First-principles data

compound	symmetry	case	method	remark	result
TaWMo2Se8	Pmm2	-	optB88-vdW	doubtful	density of states N(E) averaged over approximately EF ± 0.4 eV 0.272 states/eV per atom
ordered VW₀.₅Mo₀.₅Te₄	Pmm2	(010)-plane biaxial strain: -0.75%	rev-vdW-DF2	doubtful	density of states N(E) averaged over approximately EF ± 0.4 eV 0.549 states/eV per atom
Ti₂V₃MoN₆	P3m1	at 15 GPa	r²SCAN	-	density of states N(E) averaged over approximately EF ± 0.4 eV 0.629 states/eV per atom
AuAg8In2Sb	Amm2	-1.6% biaxial strain in the (001) plane	GGA-PBEsol	-	density of states N(E) averaged over approximately EF ± 0.4 eV 0.291 states/eV per atom; strain-induced change in total energy 3.881 meV/atom; average in-plane stress (σxx + σyy)/2 (tensile > 0) -2.170 GPa